crystal; space group; theory; bulk modulus B [GPa]
TiSc3N4; Cmmm, no. 65; MACE-MPA-0 (machine-learned potential); 219
ScYSb; P4/nmm, no. 129; HSEsol; 80